MACE-MPA-0 (machine-learned potential) predicts that Sr2CaAl (#123) has an arithmetic mean of the Voigt and Reuss shear moduli of 14.32 GPa, an E_VRH of 35.21 GPa, a second-order elastic constant C11 of 42.43 GPa, a second-order elastic constant C12 of 9.18 GPa, a second-order elastic constant C13 of 16.14 GPa and a second-order elastic constant C33 of 28.69 GPa.

WC gives Zr2CoNi (#11) (under 4 GPa pressure) a computed electronic band gap of 0.00 eV.